Simulation summary

Crystal & Space group & Theory & Result & experiment \\
\hline
ZnSc8Hf6N15 & C2/m & r²SCAN & density 8.28 g/cm³; energy relative to competing phases 46 meV atom⁻¹; E$_{coh}$ 6.78 eV/atom; N(E$_{F}$) 0.19 per eV per atom & - \\
Y$_{2}$Ca$_{3}$Te$_{2}$SeS$_{2}$ & R3m & r²SCAN & density 4.43 g/cm³; energy relative to competing phases 53 meV atom⁻¹; E$_{coh}$ 4.83 eV/atom; N(E$_{F}$) 0.15 per eV per atom & - \\
VNb$_{3}$BaO$_{6}$ & Pmmm & r²SCAN & density 6.75 g/cm³; E$_{coh}$ 6.57 eV/atom; N(E$_{F}$) 0.213 per eV per atom & - \\
CdO2 & Cmce & r²SCAN & density 6.56 g/cm³; E$_{coh}$ 2.80 eV/atom & - \\
Al2O & Fm-3m & r²SCAN & density 2.55 g/cm³; energy relative to competing phases 2119 meV atom⁻¹; E$_{coh}$ 3.06 eV/atom; N(E$_{F}$) 0.51 per eV per atom & - \\
HfTaCP & R3m & r²SCAN & density 11.78 g/cm³; E$_{coh}$ 7.36 eV/atom; N(E$_{F}$) 0.056 per eV per atom & - \\
Sn$_{19}$Zn$_{4}$Ba$_{4}$ & I$\bar{4}$3m & r²SCAN & density 6.10 g/cm³; energy relative to competing phases 2 meV atom⁻¹; E$_{coh}$ 3.11 eV/atom & - \\
AgScSe2 & R-3m & r²SCAN & density 5.86 g/cm³; energy relative to competing phases 36 meV atom⁻¹; E$_{coh}$ 4.23 eV/atom & AgScSe2 (orthorhombic, AgErSe2 type, P212121): density 5.33 g/cm³ (X-ray density) \\
TaAgLi$_{2}$Te$_{4}$ & P2/m & r²SCAN & density 6.75 g/cm³; energy relative to competing phases 124 meV atom⁻¹; E$_{coh}$ 3.41 eV/atom; N(E$_{F}$) 0.12 per eV per atom & - \\
TiPd3 & P63/mmc & PBEsol & density 10.54 g/cm³; energy relative to competing phases 14 meV atom⁻¹; N(E$_{F}$) 0.43 per eV per atom & - \\
AlLiSiS$_{4}$ & C222$_{1}$ & r2SCAN+rVV10 & density 2.15 g/cm³; energy relative to competing phases 52 meV atom⁻¹; E$_{coh}$ 4.32 eV/atom & - \\
BaP$_{2}$O$_{6}$ & P$\bar{3}$1m & r²SCAN & density 4.62 g/cm³; E$_{coh}$ 5.35 eV/atom & BaP2O6 (amorphous): density 3.66 g/cm³ (melt-quenched glass) \\
Zr4Nb4Ni & I4/mmm & r²SCAN & density 7.63 g/cm³; energy relative to competing phases 74 meV atom⁻¹; E$_{coh}$ 5.93 eV/atom; N(E$_{F}$) 1.28 per eV per atom & - \\
La$_{4}$O$_{4}$Se$_{3}$ & Amm2 & r2SCAN+rVV10 & density 6.19 g/cm³; energy relative to competing phases -36 meV atom⁻¹; E$_{coh}$ 6.47 eV/atom & density 6.19 g/cm³ (single crystal, directly measured density) \\
GaZnFeGe & P4$_{2}$nm & r²SCAN & density 7.15 g/cm³; energy relative to competing phases 89 meV atom⁻¹; E$_{coh}$ 3.18 eV/atom & - \\
ordered Mg$_{0.5}$Zn$_{0.5}$S & P$\bar{4}$m2 & r²SCAN & density 3.03 g/cm³; energy relative to competing phases 31 meV atom⁻¹; E$_{coh}$ 3.57 eV/atom & - \\
K5Ni2O4F & P4/nmm & r2SCAN+U & density 2.81 g/cm³; energy relative to competing phases 3 meV atom⁻¹ & - \\
Al$_{2}$Ca$_{3}$Ge$_{3}$O$_{12}$ & C2 & r²SCAN & density 4.08 g/cm³; energy relative to competing phases 96 meV atom⁻¹; E$_{coh}$ 5.64 eV/atom & Al2Ca3Ge3O12 (garnet, Ia-3d): density 4.37 g/cm³ (powder, buoyancy in n-octane) \\
GeSb3Se6 & R3 & vdW-DF3-opt2 & density 5.43 g/cm³; energy relative to competing phases 118 meV atom⁻¹; N(E$_{F}$) 0.45 per eV per atom & - \\
ErZrRu2 & Fm-3m & r2SCAN+U & density 10.60 g/cm³; N(E$_{F}$) 0.38 per eV per atom & - \\
NaCaPbInSe4 & C2/c & r²SCAN & density 5.58 g/cm³; energy relative to competing phases 59 meV atom⁻¹; E$_{coh}$ 3.51 eV/atom & - \\
WKO$_{3}$ & Pm$\bar{3}$m & r²SCAN & density 7.45 g/cm³; E$_{coh}$ 5.80 eV/atom; N(E$_{F}$) 0.197 per eV per atom & - \\
2H-LiNbS2 & P63/mmc & r²SCAN & density 4.29 g/cm³; energy relative to competing phases -61 meV atom⁻¹; E$_{coh}$ 4.98 eV/atom & - \\
Na$_{3}$Ca$_{4}$P$_{3}$O$_{15}$Te & P6$_{3}$ & r2SCAN+rVV10 & density 3.40 g/cm³; energy relative to competing phases 1 meV atom⁻¹; E$_{coh}$ 5.40 eV/atom & - \\
Be2B2O5 & Cm & r²SCAN & density 3.04 g/cm³; energy relative to competing phases 116 meV atom⁻¹; E$_{coh}$ 6.45 eV/atom & - \\
GeSiB$_{5}$ & C2 & r2SCAN+rVV10 & density 3.39 g/cm³; energy relative to competing phases 118 meV atom⁻¹; E$_{coh}$ 5.68 eV/atom & - \\
GaHf$_{2}$Sb & P2$_{1}$ & r2SCAN+rVV10 & density 11.10 g/cm³; energy relative to competing phases 187 meV atom⁻¹; E$_{coh}$ 5.27 eV/atom; N(E$_{F}$) 0.70 per eV per atom & - \\
Cu$_{3}$O$_{4}$ & P4/mnc & r2SCAN+U & density 5.33 g/cm³; energy relative to competing phases 113 meV atom⁻¹ & - \\
CdAl2O4 & R-3 & r²SCAN & density 4.09 g/cm³; energy relative to competing phases 14 meV atom⁻¹; E$_{coh}$ 5.51 eV/atom & - \\
InNb$_{2}$Sc$_{2}$C$_{3}$ & P6$_{3}$/mmc & PBEsol & density 6.29 g/cm³; energy relative to competing phases -37 meV atom⁻¹; N(E$_{F}$) 0.28 per eV per atom & - \\
Fe$_{4}$Ba$_{3}$Li$_{2}$As$_{6}$ & Fmmm & r²SCAN & density 5.46 g/cm³; E$_{coh}$ 3.84 eV/atom; N(E$_{F}$) 0.03 per eV per atom & - \\
hexagonal NiSrO$_{3}$ & P6$_{3}$/mmc & r2SCAN+U & density 5.44 g/cm³; energy relative to competing phases 17 meV atom⁻¹ & - \\